DFT results

We ran harmonic transition-state theory on rev-vdW-DF2 on AlCp(CH3CH(CH2)CH3)2(ad) → Al(CH3CH(CH2)CH3)2(ad) + Cp(ad) on IrAl(110) (Al/Ir-terminated) (remark: this method missed its lab check on barriers) and found that its log10 of the forward rate constant in s⁻¹ at 200 °C is 10.4, its log10 of the forward rate constant in s⁻¹ at 300 °C is 11.0, its log10 of the forward rate constant in s⁻¹ at 400 °C is 11.4, its base-10 logarithm of the per-site reverse rate constant in s⁻¹ at 300 °C and unit coverages is 9.0 and its log10 of the reactive sticking probability at 300 °C is 0.0.
We ran r²SCAN with HSE06 band edges on Hf on Ca's site in CaF2 (Fm-3m) (remark: spin-orbit coupling matters here, and is left out; less sure for a partly filled d or f shell; the host's gap may be too narrow) and found that its (+1/+2) double donor level above the valence band is 6.98 eV, its (+1/+2) double donor level below the conduction band is 2.47 eV, its (−2/−1) double acceptor level above the valence band is 9.06 eV and its (−2/−1) double acceptor level below the conduction band is 0.38 eV.
We ran scalar-relativistic r²SCAN on an isolated neutral Co–Ba atom pair (lowest electronic state found, spin-unrestricted) and found that its ⟨S²⟩ value at R = 2.2 Å is 1.03.
We ran r²SCAN on r²SCAN+rVV10 geometries on a surface Ru atom (bonded to 9 Ru, and to C and Ru of the adsorbate; level with the adsorbate-free surface's top heavy atom) beside reacted Ru(EtCp)2 (split into C14H16Ru (on Ru) and 2 × H (on Ru)) on clean Ru(0001) (coverage 0.99 per nm²) (remark: other products may be lower) and found that its Bader effective charge of ruthenium in the ground state is 0.07 e and its atoms-in-molecules (AIM) charge on Ru with the core vacancy present and its charge counted is -0.22 e.
We ran CCSD(T)//ωB97X-D3(BJ) on AlOCl2 → AlOCl + Cl (gas phase) (remark: not checked against measurements) and found that its BDE(0 K) is 3.17 eV.
We ran PBEsol ΔSCF on r²SCAN+rVV10 geometries on a surface Ru atom (bonded to 6 Al and 4 Ru, and to 3 C and Ru of the adsorbate; 0.4 Å above the adsorbate-free surface's top heavy atom) beside reacted (benzene)(1,3-cyclohexadiene)ruthenium (split into C12H13Ru (on Al and Ru) and H (on Ru)) on bare RuAl (110) substrate (coverage 1.00 per nm²) (remark: its lab check passed, but had no case like this; its calibration, in a metal, may not carry over; other products may be lower) and found that its ruthenium 3d5/2 electron binding energy below the Fermi level after calibration against a single experimental peak is 279.34 eV.
We ran ωB97X-D3(BJ) on gaseous Al(CH2CHCH2)(CH3)2 and found that its μ is 0.70 D.
We ran HISS on V_O defect in the interface region of a-Al2O3 on a-In3GaZn2O8 (6.6 Å into the amorphous In3GaZn2O8 from interface 2, total charge 0, reaction: the O vacancy + H2 → 2 H on its cations) (remark: one path at one site in one model; the H2 is bound to the site; an end point may not be fully relaxed; may include a change elsewhere in the stack; not checked against measurements) and found that its EFS relative to neutral site + H2(g) is 1.33 eV.